Q: What does DFT (r2SCAN) give for Cu2Ag8In (space group C2/m)?
A: The imaginary part of the dielectric constant due to interband transitions at 0.5 eV is 80, the imaginary part of the dielectric constant due to interband transitions at 0.75 eV is 26, the imaginary part of the dielectric constant due to interband transitions at 1 eV is 10, the imaginary part of the dielectric constant due to interband transitions at 1.25 eV is 5.3, the imaginary part of the dielectric constant due to interband transitions at 1.5 eV is 3.2 and the imaginary part of the dielectric constant due to interband transitions at 2 eV is 1.9.

Task: estimate the DFT (r2SCAN) result for Sc2MgGaN (space group P4/mmm).
Answer: imaginary part of the dielectric constant due to interband transitions at 3 eV 14 and imaginary part of the dielectric constant due to interband transitions at 5 eV 7.8

Q: What does DFT (r2SCAN) give for Zn3Al2 (space group R-3m)?
A: The imaginary part of the dielectric constant due to interband transitions at 3 eV is 7.1 and the imaginary part of the dielectric constant due to interband transitions at 5 eV is 1.8.

Task: estimate the DFT (r2SCAN) result for Ta3VMo8 (space group Immm).
Answer: imaginary part of the dielectric constant due to interband transitions at 0.5 eV 45, imaginary part of the dielectric constant due to interband transitions at 0.75 eV 47, imaginary part of the dielectric constant due to interband transitions at 1 eV 45, imaginary part of the dielectric constant due to interband transitions at 1.25 eV 38, imaginary part of the dielectric constant due to interband transitions at 1.5 eV 31 and imaginary part of the dielectric constant due to interband transitions at 2 eV 25